Computed values

MnCuGa(11-20) surface in P-6m2, film thickness 6.1 Å by AM05 → work function 4.42 eV
TiZnGa, slab model of the (11-20) surface, around 8 angstroms thick, outermost gallium swapped out for indium by HSE → work function 4.55 eV
TiW6 in R-3, (11-20) surface, 17.6 Å film by r²SCAN → work function 4.55 eV
Al8Si in I4/mmm, (101) surface, 10.8 Å film by HSE → work function 4.29 eV
Mg2CuNiGe2(010) surface in Ibam, film thickness 6.2 Å by OFR2 → work function 3.64 eV
Nb2Au, (100) film, about 8 Å thick, with W for the outermost Nb by GGA-PBEsol → work function 4.39 eV
A15 Cr(001) surface, film thickness 10.7 Å by GGA-PBEsol → work function 4.92 eV [experiment: Cr (α, bcc, Im-3m): work function 4.5 eV]
AgCuGa4(101) surface in P4/mmm, film thickness 10.2 Å by HSE → work function 4.22 eV
Au6Ag5Sn in C2/m, (010) surface, 13.1 Å film by HSE → work function 4.41 eV
La2NiAl4Ge2 in I4/mmm, (100) surface, 8.5 Å film by r²SCAN → work function 3.48 eV
Ti5Ru4Ga(110) surface in P4/mmm, film thickness 8.7 Å by r²SCAN → work function 4.63 eV
Ta3WMo2, slab model of the (100) surface, thickness ≈ 9 Å, indices referred to the ordered cell, Nb substituted for the outermost Mo by HSE → work function 4.96 eV
SrAgAl2Si(010) surface in Imm2, film thickness 8.8 Å by v2-sregTM → work function 3.71 eV
Zr12S6Se17Cl, sheet by HSE → work function 5.20 eV
Mo5Al3 in I4/mcm, (001) surface, 11.1 Å film by r²SCAN → work function 4.42 eV
Fr3As(0001) surface in P6_3/mmc, film thickness 17.0 Å by v2-sregTM (remark: doubtful) → work function 1.76 eV